Relaxed structures from a DFT study of interstitial H at the Σ9 (221)[1-10] symmetric tilt grain boundary in diamond-cubic Si

They can include metastable forms and reference structures, such as a clean host or a free molecule. Learned potentials proposed many of the starting structures, and made any amorphous part.

A periodic cell (HSi204, charge -1), relaxed in r2SCAN:
205
Lattice="11.549 0 0 0 11.549 0 0 0 31.0026" pbc="T T T"
Si 2.885 6.931 0.262
Si 6.734 6.932 0.261
Si 10.585 6.931 0.262
Si 0.961 5.617 0.682
Si 4.81 5.616 0.679
Si 8.659 5.619 0.681
Si 0.96 10.045 1.242
Si 4.81 10.046 1.243
Si 8.659 10.045 1.242
Si 2.885 8.785 1.655
Si 6.735 8.785 1.655
Si 10.584 8.784 1.654
Si 2.885 1.528 2.096
Si 6.735 1.528 2.096
Si 10.585 1.53 2.095
Si 0.96 0.322 2.701
Si 4.81 0.323 2.703
Si 8.661 0.324 2.7
Si 0.96 4.831 2.907
Si 4.809 4.828 2.901
Si 8.658 4.833 2.904
Si 2.884 3.535 3.334
Si 6.735 3.538 3.331
Si 10.582 3.54 3.33
Si 2.885 8.042 3.898
Si 6.734 8.042 3.898
Si 10.584 8.041 3.897
Si 0.96 6.737 4.316
Si 4.809 6.733 4.307
Si 8.658 6.737 4.315
Si 0.96 11.212 4.921
Si 4.811 11.213 4.922
Si 8.66 11.215 4.919
Si 2.886 9.931 5.314
Si 6.737 9.933 5.311
Si 10.584 9.931 5.31
Si 2.883 2.881 5.637
Si 6.736 2.883 5.633
Si 10.576 2.886 5.632
Si 0.949 1.633 6.191
Si 4.812 1.63 6.198
Si 8.656 1.626 6.203
Si 0.961 6.083 6.591
Si 4.807 6.08 6.579
Si 8.658 6.085 6.592
Si 2.883 4.781 7.03
Si 6.733 4.785 7.027
Si 10.583 4.787 7.028
Si 2.888 9.3 7.562
Si 6.737 9.308 7.557
Si 10.584 9.295 7.555
Si 4.821 8.011 7.932
Si 0.961 8.014 7.954
Si 8.656 8.016 7.954
Si 0.94 0.977 8.466
Si 4.82 0.977 8.475
Si 8.644 0.959 8.48
Si 10.572 11.222 8.92
Si 2.877 11.259 8.896
Si 6.724 11.213 8.957
Si 2.876 4.129 9.311
Si 6.741 4.122 9.306
Si 10.58 4.137 9.31
Si 0.953 2.876 9.861
Si 4.807 2.88 9.864
Si 8.662 2.867 9.864
Si 4.837 7.335 10.153
Si 0.978 7.39 10.201
Si 8.67 7.394 10.204
Si 2.898 6.101 10.578
Si 6.762 6.09 10.569
Si 10.595 6.114 10.576
Si 6.6 10.495 11.216
Si 10.562 10.559 11.194
Si 2.841 10.654 11.167
Si 0.969 9.291 11.598
Si 8.608 9.301 11.595
Si 4.528 9.103 11.658
H 3.142 8.203 11.923
Si 0.945 2.243 12.172
Si 4.825 2.235 12.171
Si 8.646 2.222 12.171
Si 6.73 0.902 12.561
Si 10.575 0.933 12.583
Si 2.881 0.978 12.589
Si 2.896 5.447 12.8
Si 6.74 5.456 12.802
Si 10.586 5.457 12.799
Si 4.818 4.242 13.402
Si 8.663 4.241 13.394
Si 0.961 4.252 13.4
Si 0.979 8.533 13.836
Si 8.67 8.538 13.833
Si 4.835 8.517 13.908
Si 2.899 7.271 14.261
Si 6.762 7.276 14.275
Si 10.595 7.288 14.253
Si 10.586 0.15 14.811
Si 2.889 0.152 14.807
Si 6.739 0.159 14.805
Si 0.963 10.386 15.228
Si 4.822 10.396 15.246
Si 8.659 10.389 15.228
Si 0.96 4.609 15.761
Si 4.811 4.615 15.761
Si 8.669 4.604 15.756
Si 2.879 5.923 16.181
Si 6.748 5.912 16.182
Si 10.587 5.928 16.171
Si 2.889 1.496 16.736
Si 6.741 1.496 16.736
Si 10.589 1.488 16.74
Si 0.961 2.753 17.147
Si 4.815 2.757 17.146
Si 8.668 2.753 17.148
Si 0.967 10.012 17.588
Si 4.813 10.023 17.599
Si 8.662 10.011 17.587
Si 2.886 11.222 18.199
Si 6.742 11.221 18.198
Si 10.588 11.211 18.195
Si 2.888 6.705 18.403
Si 6.739 6.709 18.401
Si 10.588 6.711 18.398
Si 0.965 8.003 18.826
Si 4.812 8.005 18.824
Si 8.663 8.004 18.827
Si 0.964 3.499 19.389
Si 4.813 3.499 19.389
Si 8.664 3.5 19.389
Si 2.889 4.803 19.812
Si 6.738 4.803 19.809
Si 10.588 4.805 19.807
Si 2.886 0.33 20.417
Si 6.74 0.329 20.416
Si 10.587 0.326 20.413
Si 0.961 1.611 20.804
Si 4.813 1.61 20.803
Si 8.664 1.611 20.804
Si 0.963 8.658 21.129
Si 4.813 8.657 21.128
Si 8.662 8.658 21.13
Si 2.888 9.913 21.692
Si 6.737 9.913 21.692
Si 10.587 9.913 21.693
Si 2.888 5.455 22.086
Si 6.737 5.455 22.084
Si 10.587 5.457 22.082
Si 0.963 6.755 22.522
Si 4.812 6.755 22.521
Si 8.662 6.755 22.522
Si 0.961 2.242 23.049
Si 4.812 2.242 23.048
Si 8.663 2.242 23.049
Si 2.887 3.525 23.45
Si 6.737 3.525 23.448
Si 10.586 3.527 23.449
Si 2.887 10.561 23.973
Si 6.737 10.562 23.973
Si 10.586 10.562 23.973
Si 0.962 0.311 24.412
Si 4.812 0.311 24.412
Si 8.661 0.311 24.412
Si 0.962 7.403 24.802
Si 4.812 7.403 24.801
Si 8.661 7.403 24.802
Si 2.887 8.658 25.365
Si 6.736 8.658 25.365
Si 10.586 8.658 25.365
Si 2.886 4.157 25.695
Si 6.736 4.157 25.694
Si 10.586 4.158 25.694
Si 0.962 5.44 26.082
Si 4.811 5.44 26.081
Si 8.661 5.44 26.082
Si 0.961 0.963 26.688
Si 4.811 0.963 26.688
Si 8.661 0.963 26.687
Si 2.886 2.267 27.107
Si 6.736 2.268 27.107
Si 10.585 2.268 27.106
Si 2.886 9.312 27.668
Si 6.736 9.312 27.668
Si 10.585 9.312 27.668
Si 0.961 10.606 28.095
Si 4.811 10.606 28.096
Si 8.66 10.606 28.096
Si 0.961 6.099 28.301
Si 4.811 6.099 28.299
Si 8.66 6.099 28.3
Si 2.886 7.304 28.906
Si 6.735 7.304 28.906
Si 10.585 7.304 28.906
Si 2.885 3.01 29.35
Si 6.735 3.01 29.349
Si 10.585 3.011 29.349
Si 0.961 4.272 29.759
Si 4.81 4.272 29.756
Si 8.66 4.272 29.759
Si 0.961 11.391 30.32
Si 4.81 11.391 30.321
Si 8.66 11.391 30.32
Si 2.885 1.155 30.741
Si 6.735 1.155 30.74
Si 10.585 1.156 30.74

A periodic cell (HSi204, charge -1), relaxed in r2SCAN:
205
Lattice="11.549 0 0 0 11.549 0 0 0 31.0026" pbc="T T T"
Si 2.919 6.883 0.269
Si 6.768 6.883 0.269
Si 10.618 6.883 0.269
Si 0.994 5.569 0.69
Si 4.844 5.569 0.69
Si 8.693 5.569 0.69
Si 0.994 9.996 1.245
Si 4.844 9.998 1.248
Si 8.694 9.998 1.248
Si 2.919 8.737 1.66
Si 6.769 8.738 1.66
Si 10.618 8.736 1.66
Si 2.919 1.479 2.103
Si 6.769 1.479 2.103
Si 10.618 1.48 2.102
Si 0.994 0.272 2.704
Si 4.844 0.274 2.708
Si 8.694 0.274 2.708
Si 0.994 4.781 2.915
Si 4.844 4.781 2.913
Si 8.693 4.781 2.914
Si 2.919 3.487 3.342
Si 6.768 3.486 3.341
Si 10.618 3.487 3.341
Si 2.92 7.991 3.902
Si 6.77 7.993 3.901
Si 10.618 7.99 3.902
Si 0.994 6.687 4.323
Si 4.846 6.688 4.319
Si 8.693 6.687 4.322
Si 0.994 11.159 4.92
Si 4.844 11.162 4.927
Si 8.694 11.162 4.927
Si 2.919 9.88 5.314
Si 6.77 9.881 5.316
Si 10.618 9.878 5.317
Si 2.919 2.833 5.645
Si 6.768 2.831 5.645
Si 10.618 2.832 5.644
Si 0.994 1.572 6.196
Si 4.843 1.576 6.207
Si 8.694 1.576 6.207
Si 0.996 6.032 6.598
Si 4.846 6.035 6.592
Si 8.694 6.031 6.597
Si 2.924 4.739 7.035
Si 6.769 4.734 7.037
Si 10.619 4.735 7.038
Si 2.919 9.244 7.558
Si 6.767 9.245 7.56
Si 10.619 9.242 7.562
Si 0.997 7.96 7.965
Si 4.843 7.961 7.96
Si 8.691 7.96 7.963
Si 0.994 0.922 8.472
Si 4.842 0.926 8.488
Si 8.694 0.925 8.487
Si 2.917 11.174 8.921
Si 6.768 11.177 8.923
Si 10.618 11.174 8.922
Si 2.926 4.099 9.315
Si 6.768 4.08 9.317
Si 10.623 4.082 9.317
Si 1.01 2.829 9.848
Si 4.84 2.83 9.879
Si 8.695 2.828 9.88
Si 1.009 7.319 10.207
Si 4.831 7.315 10.201
Si 8.691 7.315 10.206
Si 2.919 6.03 10.644
Si 6.759 6.044 10.591
Si 10.627 6.048 10.595
Si 2.919 10.512 11.195
Si 6.765 10.521 11.198
Si 10.607 10.515 11.196
Si 0.987 9.215 11.611
Si 4.843 9.21 11.604
Si 8.687 9.21 11.609
Si 1.002 2.151 12.123
Si 4.843 2.184 12.187
Si 8.702 2.181 12.186
Si 2.922 0.878 12.583
Si 6.771 0.889 12.596
Si 10.625 0.874 12.59
Si 2.752 5.274 12.836
Si 6.715 5.379 12.809
Si 10.571 5.392 12.811
Si 4.772 4.212 13.394
Si 8.646 4.201 13.405
Si 0.684 3.952 13.601
Si 4.817 8.467 13.846
Si 0.996 8.467 13.854
Si 8.681 8.475 13.855
Si 2.906 7.17 14.214
H 11.066 3.066 14.269
Si 6.75 7.218 14.253
Si 10.61 7.221 14.263
Si 2.907 0.106 14.819
Si 6.761 0.096 14.821
Si 10.616 0.092 14.816
Si 0.99 10.327 15.237
Si 4.83 10.332 15.232
Si 8.688 10.333 15.24
Si 1.04 4.622 15.836
Si 4.846 4.569 15.757
Si 8.7 4.57 15.755
Si 2.957 5.915 16.201
Si 6.773 5.875 16.181
Si 10.624 5.886 16.195
Si 2.912 1.461 16.744
Si 6.767 1.454 16.74
Si 10.627 1.462 16.72
Si 4.842 2.715 17.148
Si 8.697 2.712 17.139
Si 0.995 2.732 17.17
Si 0.991 9.971 17.599
Si 4.841 9.972 17.596
Si 8.695 9.973 17.601
Si 2.916 11.178 18.198
Si 6.767 11.177 18.198
Si 10.619 11.188 18.194
Si 2.93 6.687 18.422
Si 6.766 6.672 18.405
Si 10.609 6.676 18.414
Si 0.992 7.965 18.837
Si 4.851 7.974 18.85
Si 8.688 7.968 18.843
Si 0.994 3.454 19.41
Si 4.843 3.459 19.392
Si 8.695 3.457 19.386
Si 2.919 4.766 19.813
Si 6.77 4.762 19.809
Si 10.617 4.763 19.814
Si 2.918 0.286 20.419
Si 6.768 0.288 20.419
Si 10.619 0.286 20.417
Si 0.994 1.566 20.819
Si 4.843 1.57 20.806
Si 8.694 1.57 20.804
Si 0.994 8.618 21.139
Si 4.85 8.624 21.148
Si 8.691 8.621 21.143
Si 2.92 9.873 21.701
Si 6.771 9.879 21.708
Si 10.618 9.874 21.701
Si 2.921 5.415 22.089
Si 6.769 5.413 22.086
Si 10.617 5.415 22.09
Si 0.994 6.713 22.528
Si 4.846 6.713 22.53
Si 8.693 6.713 22.53
Si 0.994 2.198 23.062
Si 4.843 2.2 23.053
Si 8.694 2.2 23.052
Si 2.919 3.484 23.455
Si 6.769 3.483 23.453
Si 10.618 3.484 23.454
Si 2.919 10.521 23.981
Si 6.77 10.524 23.986
Si 10.618 10.52 23.981
Si 0.994 0.268 24.425
Si 4.843 0.271 24.421
Si 8.695 0.272 24.421
Si 0.994 7.36 24.808
Si 4.845 7.36 24.81
Si 8.693 7.36 24.81
Si 2.919 8.615 25.371
Si 6.769 8.616 25.373
Si 10.618 8.615 25.372
Si 2.919 4.114 25.701
Si 6.768 4.114 25.699
Si 10.618 4.114 25.7
Si 0.994 5.396 26.088
Si 4.844 5.396 26.089
Si 8.693 5.396 26.089
Si 0.994 0.919 26.698
Si 4.843 0.921 26.696
Si 8.694 0.921 26.696
Si 2.919 2.225 27.115
Si 6.769 2.224 27.113
Si 10.619 2.225 27.115
Si 2.919 9.266 27.675
Si 6.768 9.267 27.676
Si 10.618 9.266 27.675
Si 0.994 10.56 28.102
Si 4.843 10.561 28.102
Si 8.694 10.561 28.102
Si 0.994 6.053 28.308
Si 4.844 6.053 28.308
Si 8.693 6.053 28.308
Si 2.919 7.258 28.913
Si 6.768 7.259 28.914
Si 10.618 7.258 28.914
Si 2.919 2.965 29.358
Si 6.768 2.965 29.356
Si 10.618 2.966 29.357
Si 0.994 4.227 29.767
Si 4.844 4.226 29.766
Si 8.693 4.226 29.767
Si 0.994 11.344 30.326
Si 4.844 11.345 30.327
Si 8.694 11.345 30.326
Si 2.919 1.109 30.747
Si 6.769 1.109 30.747
Si 10.618 1.11 30.747

A periodic cell (HSi204, charge -1), relaxed in r2SCAN:
205
Lattice="11.549 0 0 0 11.549 0 0 0 31.0026" pbc="T T T"
Si 2.859 7.018 0.143
Si 6.709 7.018 0.144
Si 10.559 7.017 0.144
Si 0.935 5.707 0.564
Si 4.784 5.707 0.564
Si 8.634 5.707 0.564
Si 0.935 10.133 1.127
Si 4.784 10.134 1.127
Si 8.634 10.133 1.126
Si 2.86 8.873 1.534
Si 6.709 8.873 1.534
Si 10.559 8.873 1.534
Si 2.86 1.615 1.982
Si 6.71 1.616 1.98
Si 10.559 1.616 1.98
Si 0.935 0.412 2.584
Si 4.785 0.412 2.584
Si 8.635 0.412 2.583
Si 0.935 4.922 2.788
Si 4.784 4.922 2.788
Si 8.634 4.921 2.788
Si 2.86 3.629 3.214
Si 6.708 3.629 3.211
Si 10.56 3.629 3.212
Si 2.86 8.133 3.778
Si 6.71 8.133 3.777
Si 10.559 8.133 3.777
Si 0.935 6.829 4.194
Si 4.785 6.829 4.194
Si 8.635 6.829 4.194
Si 0.935 11.306 4.804
Si 4.785 11.306 4.804
Si 8.635 11.306 4.803
Si 2.861 10.024 5.189
Si 6.71 10.024 5.189
Si 10.56 10.024 5.188
Si 2.861 2.98 5.517
Si 6.709 2.981 5.513
Si 10.562 2.981 5.513
Si 0.937 1.725 6.075
Si 4.786 1.725 6.074
Si 8.636 1.73 6.068
Si 0.936 6.18 6.47
Si 4.786 6.18 6.47
Si 8.636 6.18 6.47
Si 2.862 4.885 6.906
Si 6.711 4.884 6.906
Si 10.561 4.884 6.906
Si 2.862 9.396 7.436
Si 6.712 9.395 7.435
Si 10.561 9.395 7.434
Si 0.938 8.111 7.831
Si 4.787 8.111 7.831
Si 8.637 8.112 7.831
Si 8.637 1.088 8.344
Si 0.937 1.081 8.354
Si 4.789 1.081 8.353
Si 2.864 11.336 8.787
Si 6.72 11.339 8.778
Si 10.556 11.339 8.778
Si 2.863 4.235 9.187
Si 6.714 4.238 9.187
Si 10.561 4.237 9.186
Si 0.938 2.984 9.745
Si 4.79 2.984 9.745
Si 8.639 2.983 9.746
Si 0.937 7.481 10.078
Si 4.791 7.482 10.079
Si 8.638 7.483 10.076
Si 2.865 6.204 10.467
Si 6.716 6.203 10.46
Si 10.562 6.203 10.46
Si 2.865 10.688 11.062
Si 6.73 10.698 11.052
Si 10.548 10.697 11.051
Si 0.926 9.4 11.449
Si 4.805 9.4 11.45
Si 8.639 9.378 11.48
Si 0.938 2.329 12.045
Si 4.793 2.329 12.046
Si 8.64 2.338 12.052
Si 2.866 1.044 12.471
Si 6.719 1.042 12.477
Si 10.562 1.041 12.476
Si 2.865 5.489 12.682
Si 6.72 5.545 12.681
Si 10.56 5.545 12.681
Si 0.923 4.336 13.285
Si 4.809 4.337 13.285
Si 8.64 4.347 13.287
Si 8.64 8.636 13.724
Si 0.885 8.68 13.686
Si 4.848 8.679 13.688
Si 2.866 7.491 13.844
Si 6.724 7.37 14.134
Si 10.557 7.371 14.134
Si 6.719 0.249 14.703
Si 10.563 0.249 14.702
Si 2.866 0.256 14.696
Si 0.943 10.498 15.122
Si 4.79 10.498 15.123
Si 8.641 10.485 15.122
H 2.865 7.21 15.459
Si 0.893 4.694 15.634
Si 4.839 4.693 15.635
Si 8.642 4.714 15.64
Si 6.729 6.033 16.064
Si 10.552 6.034 16.065
Si 2.865 5.782 16.272
Si 2.866 1.598 16.624
Si 6.723 1.589 16.632
Si 10.559 1.589 16.631
Si 0.938 2.847 17.042
Si 4.795 2.846 17.043
Si 8.641 2.857 17.035
Si 0.945 10.107 17.476
Si 4.788 10.107 17.476
Si 8.641 10.107 17.476
Si 2.866 11.313 18.079
Si 6.716 11.304 18.082
Si 10.565 11.303 18.083
Si 6.718 6.801 18.296
Si 10.561 6.801 18.297
Si 2.865 6.784 18.39
Si 0.933 8.097 18.72
Si 4.796 8.097 18.72
Si 8.639 8.1 18.717
Si 0.937 3.587 19.286
Si 4.795 3.587 19.287
Si 8.64 3.59 19.279
Si 2.866 4.862 19.748
Si 6.718 4.891 19.7
Si 10.562 4.891 19.7
Si 2.865 0.416 20.302
Si 6.715 0.412 20.303
Si 10.564 0.412 20.304
Si 0.938 1.693 20.692
Si 4.791 1.692 20.693
Si 8.639 1.695 20.687
Si 0.939 8.746 21.025
Si 4.789 8.746 21.024
Si 8.639 8.745 21.022
Si 2.864 10 21.58
Si 6.715 9.998 21.583
Si 10.562 9.999 21.583
Si 2.864 5.535 22.009
Si 6.715 5.543 21.976
Si 10.563 5.542 21.975
Si 0.938 6.84 22.416
Si 4.79 6.84 22.415
Si 8.638 6.841 22.411
Si 0.937 2.326 22.939
Si 4.789 2.326 22.939
Si 8.637 2.326 22.933
Si 6.713 3.609 23.334
Si 10.562 3.609 23.334
Si 2.862 3.6 23.355
Si 2.862 10.647 23.861
Si 6.713 10.646 23.863
Si 10.561 10.646 23.863
Si 0.937 0.395 24.3
Si 4.787 0.395 24.3
Si 8.636 0.397 24.299
Si 0.936 7.489 24.694
Si 4.788 7.489 24.694
Si 8.636 7.488 24.692
Si 2.862 8.743 25.251
Si 6.713 8.742 25.254
Si 10.56 8.742 25.254
Si 2.862 4.238 25.594
Si 6.712 4.241 25.58
Si 10.561 4.242 25.58
Si 0.937 5.523 25.968
Si 4.787 5.523 25.969
Si 8.636 5.523 25.968
Si 0.936 1.048 26.576
Si 4.786 1.048 26.576
Si 8.636 1.049 26.575
Si 2.861 2.349 27.002
Si 6.711 2.352 26.993
Si 10.56 2.352 26.993
Si 2.861 9.397 27.555
Si 6.712 9.397 27.556
Si 10.56 9.397 27.556
Si 0.936 10.69 27.981
Si 4.786 10.69 27.982
Si 8.636 10.691 27.981
Si 0.935 6.184 28.186
Si 4.786 6.185 28.187
Si 8.635 6.184 28.186
Si 2.86 7.387 28.789
Si 6.711 7.387 28.79
Si 10.559 7.387 28.791
Si 2.86 3.096 29.241
Si 6.71 3.098 29.235
Si 10.559 3.097 29.235
Si 0.935 4.358 29.645
Si 4.785 4.358 29.645
Si 8.634 4.358 29.644
Si 0.936 11.479 30.206
Si 4.785 11.479 30.206
Si 8.635 11.48 30.205
Si 2.86 1.241 30.629
Si 6.71 1.242 30.625
Si 10.56 1.242 30.625

A periodic cell (HSi204, charge -1), relaxed in r2SCAN:
205
Lattice="11.549 0 0 0 11.549 0 0 0 31.0026" pbc="T T T"
Si 2.903 6.948 0.277
Si 6.753 6.948 0.277
Si 10.603 6.947 0.277
Si 0.979 5.634 0.697
Si 4.829 5.635 0.698
Si 8.678 5.634 0.698
Si 0.979 10.064 1.257
Si 4.828 10.064 1.257
Si 8.678 10.065 1.257
Si 2.903 8.803 1.668
Si 6.753 8.803 1.667
Si 10.602 8.803 1.667
Si 2.903 1.548 2.11
Si 6.753 1.547 2.111
Si 10.602 1.547 2.111
Si 0.979 0.342 2.716
Si 4.827 0.342 2.716
Si 8.678 0.342 2.716
Si 0.978 4.85 2.922
Si 8.678 4.849 2.922
Si 4.828 4.85 2.922
Si 2.903 3.556 3.348
Si 6.753 3.555 3.349
Si 10.602 3.555 3.349
Si 2.903 8.062 3.911
Si 6.753 8.062 3.909
Si 10.602 8.062 3.909
Si 0.977 6.758 4.329
Si 4.828 6.759 4.328
Si 8.677 6.757 4.326
Si 0.978 11.234 4.935
Si 4.827 11.234 4.935
Si 8.677 11.234 4.936
Si 2.902 9.951 5.325
Si 6.752 9.951 5.324
Si 10.602 9.951 5.324
Si 2.902 2.905 5.652
Si 6.752 2.903 5.653
Si 10.602 2.903 5.653
Si 0.978 1.648 6.215
Si 4.826 1.648 6.214
Si 8.677 1.648 6.216
Si 0.977 6.109 6.604
Si 4.829 6.109 6.603
Si 8.677 6.106 6.599
Si 2.903 4.813 7.038
Si 6.752 4.809 7.043
Si 10.601 4.809 7.043
Si 2.902 9.321 7.572
Si 6.751 9.322 7.569
Si 10.601 9.322 7.569
Si 0.976 8.038 7.971
Si 4.827 8.038 7.972
Si 8.676 8.036 7.962
Si 0.978 1.002 8.495
Si 4.825 1.002 8.494
Si 8.676 1.002 8.496
Si 2.902 11.251 8.938
Si 6.75 11.252 8.934
Si 10.602 11.253 8.935
Si 2.903 4.168 9.316
Si 6.75 4.163 9.324
Si 10.601 4.162 9.323
Si 0.982 2.913 9.876
Si 4.823 2.91 9.881
Si 8.675 2.908 9.885
Si 0.975 7.409 10.218
Si 4.826 7.408 10.219
Si 8.675 7.404 10.204
Si 2.9 6.126 10.605
Si 6.751 6.125 10.606
Si 10.6 6.125 10.605
Si 2.902 10.6 11.216
Si 6.749 10.601 11.21
Si 10.6 10.604 11.211
Si 0.975 9.298 11.633
Si 4.827 9.295 11.638
Si 8.675 9.292 11.613
Si 0.982 2.264 12.175
Si 4.82 2.258 12.181
Si 8.673 2.255 12.187
Si 2.898 0.962 12.619
Si 6.741 0.966 12.61
Si 10.611 0.977 12.603
Si 2.899 5.467 12.826
Si 6.751 5.479 12.83
Si 10.597 5.468 12.826
Si 0.973 4.263 13.428
Si 4.826 4.263 13.423
Si 8.671 4.262 13.425
Si 0.974 8.555 13.877
Si 4.829 8.552 13.885
Si 8.675 8.572 13.854
Si 2.899 7.294 14.283
Si 6.759 7.302 14.303
Si 10.592 7.301 14.279
Si 2.904 0.167 14.844
Si 6.755 0.177 14.829
Si 10.637 0.206 14.824
Si 8.72 10.462 15.189
Si 0.977 10.409 15.268
Si 4.832 10.411 15.269
Si 0.961 4.625 15.792
Si 4.82 4.625 15.784
Si 8.671 4.62 15.787
Si 2.893 5.937 16.203
Si 6.748 5.933 16.208
Si 10.588 5.947 16.205
Si 2.882 1.511 16.771
Si 6.742 1.514 16.761
Si 10.588 1.462 16.811
H 7.189 8.914 16.758
Si 0.949 2.76 17.179
Si 4.813 2.768 17.169
Si 8.678 2.759 17.17
Si 8.363 9.793 17.422
Si 4.781 10.043 17.619
Si 0.905 10.054 17.631
Si 10.434 11.115 18.189
Si 2.85 11.221 18.216
Si 6.704 11.235 18.214
Si 2.903 6.731 18.428
Si 6.757 6.716 18.434
Si 10.603 6.721 18.441
Si 0.975 8.026 18.837
Si 4.834 8.024 18.837
Si 8.683 7.993 18.9
Si 0.976 3.504 19.42
Si 4.819 3.504 19.416
Si 8.669 3.508 19.413
Si 2.898 4.814 19.827
Si 6.739 4.809 19.828
Si 10.601 4.805 19.829
Si 2.891 0.338 20.433
Si 6.76 0.342 20.429
Si 10.601 0.323 20.38
Si 0.963 1.609 20.823
Si 4.824 1.609 20.818
Si 8.691 1.612 20.817
Si 0.973 8.672 21.145
Si 4.829 8.671 21.143
Si 8.692 8.671 21.175
Si 2.902 9.922 21.707
Si 6.757 9.924 21.706
Si 10.608 9.941 21.709
Si 2.901 5.47 22.101
Si 6.751 5.467 22.102
Si 10.599 5.467 22.103
Si 0.975 6.768 22.536
Si 4.828 6.768 22.537
Si 8.676 6.765 22.551
Si 0.977 2.254 23.064
Si 4.825 2.253 23.062
Si 8.68 2.253 23.06
Si 2.901 3.538 23.464
Si 6.753 3.535 23.462
Si 10.602 3.537 23.466
Si 2.903 10.575 23.987
Si 6.754 10.576 23.986
Si 10.607 10.58 23.989
Si 0.981 0.328 24.432
Si 4.828 0.324 24.427
Si 8.679 0.325 24.427
Si 0.977 7.417 24.817
Si 4.828 7.418 24.817
Si 8.677 7.413 24.827
Si 2.903 8.672 25.379
Si 6.753 8.673 25.38
Si 10.602 8.674 25.379
Si 2.905 4.173 25.708
Si 6.753 4.17 25.708
Si 10.603 4.171 25.71
Si 0.979 5.454 26.097
Si 4.829 5.454 26.097
Si 8.678 5.451 26.103
Si 0.981 0.98 26.705
Si 4.828 0.978 26.702
Si 8.678 0.979 26.702
Si 2.905 2.284 27.123
Si 6.753 2.282 27.122
Si 10.604 2.282 27.122
Si 2.903 9.326 27.683
Si 6.753 9.327 27.683
Si 10.603 9.327 27.682
Si 0.979 10.621 28.11
Si 4.828 10.621 28.11
Si 8.678 10.621 28.109
Si 0.979 6.114 28.316
Si 4.829 6.114 28.316
Si 8.678 6.112 28.32
Si 2.904 7.319 28.921
Si 6.754 7.32 28.922
Si 10.603 7.319 28.921
Si 2.904 3.028 29.365
Si 6.753 3.027 29.364
Si 10.603 3.027 29.365
Si 0.979 4.288 29.775
Si 4.829 4.289 29.776
Si 8.678 4.286 29.778
Si 0.979 11.408 30.335
Si 4.828 11.408 30.334
Si 8.678 11.408 30.334
Si 2.903 1.173 30.755
Si 6.753 1.173 30.755
Si 10.603 1.173 30.756
